r2SCAN+rVV10 predicts that the ligand transfer F* + HCl → Cl* + HF, which hands Cl to a top In atom (originally bonded to 3 O and 3 F) on fluorinated (111)-oriented slab of bixbyite In₂O₃ with 3.4 × 10¹⁴ fluorine atoms per cm² (surface area of 1.78 nm² per cell) has a new chlorine–indium bond length in the product of 2.62 angstrom.